Simulation summary

rhombohedral Sc2Se2Te (R-3m), 2D sheet, 1-layer slab by rev-vdW-DF2 → theoretical smallest direct gap 1.366 eV
TaTi3Si4 (Pmmm), Sn substituting for Si (site 2 of 2), 25% Sn by LAK → density of states within about 0.4 eV of the Fermi level 0.532 states/eV per atom
(11-20)-oriented rhombohedral Cd4S3Te surface (R-3m), 3.9 Å thick by r²SCAN → ionization potential 5.5 eV
tetragonal In2SnPb (I-42d) by PBEsol (remark: doubtful: the cell and its end members may not have kept one structure) → energy of mixing from InSn and InPb in the I-4m2 structure -2.473 meV/atom
HfO2 (Pca21), (100) surface, 10.4 Å film by PBEsol → ionization potential 7.2 eV
(11-20)-oriented rhombohedral LiInO2 surface (R-3m), 9.5 Å thick by PBEsol → mean distance to the nearest neighbour 2.049 Å, distance between the film's outermost nuclei 7.809 Å, shortest distance between two atoms 1.895 Å
trigonal ZrTe2 (P-3m1), 2D sheet, 2L by PBE+D3(BJ) → cleavage energy 0.6 J/m2
orthorhombic RuNiGe2 (Pmn21) by PET-OMat-S (machine-learned potential) → bulk modulus 156 GPa
monoclinic Sn3SiO8 (P2) by rigid-ion Morse (force field) → bulk modulus 215 GPa
(110)-oriented cubic TiCo2Be surface (Fm-3m), 5.9 Å thick by r²SCAN → work function 4.5 eV
MnB2 (P6/mmm), neutral B vacancy, 24-atom cell by PBE → density of states within about 0.4 eV of the Fermi level 0.327 states/eV per atom, net spin moment of the cell 0.001 μB, largest spin moment on one atom 2.121 μB
NiPt (R-3m), (10-10) surface, 3.8 Å film by PBEsol → magnetic moment 0.5 μB/atom
CdHgZn2Cl8, 2D sheet by PET-OMAD-S+D3(BJ) (machine-learned potential) → formation energy -1.0 eV/atom
PtNiSi2 (Pmc21), (110) surface, 8.8 Å film by LDA → density of states within about 0.2 eV of the Fermi level 0.360 states/eV per atom
3R-InSe, 2D sheet, 1-layer slab by PBEsol+D3(BJ) → ionization potential 5.8 eV
(11-20)-oriented rhombohedral LiGaAsI surface (R3m), 10.4 Å thick by PBE → electron affinity 4.0 eV
(111)-oriented L12 WCo3 surface, 6.2 Å thick by PBE → magnetic moment 0.4 μB/atom
monoclinic BiSbS3 (C2/m), 2D sheet, 2L by r2SCAN+rVV10 → ionization potential 6.3 eV
(110)-oriented monoclinic WMo6 surface (C2/m), 13.0 Å thick by PBE → mean distance to the nearest neighbour 2.645 Å, distance between the film's outermost nuclei 12.01 Å, shortest distance between two atoms 2.530 Å
rhombohedral CdPSe3 (R-3), 2D sheet, 2L by HSE06 → electron affinity 4.0 eV
RbZn4As3 (P4/mmm), neutral As vacancy (4-fold site), 32-atom cell by PBEsol (remark: doubtful: the moment doesn't fit the electron count, so bands are partly filled on this k-mesh) → net spin moment of the cell 0.683 μB, largest spin moment on one atom 0.041 μB
HfCoNiSi2 (I-4m2), (100) surface, 7.4 Å film by r²SCAN (remark: doubtful: the cells may differ in a second way, such as a distortion that only some of them made, so their differences needn't come from the stated change) → surface energy 2.5 J/m2
Pt4Se5S3, sheet by rSCAN (remark: doubtful) → ionization potential 6.1 eV
tetrataenite (NiFe), (110) surface plane, 8.9 Å thick by LDA → magnetic moment 1.7 μB/atom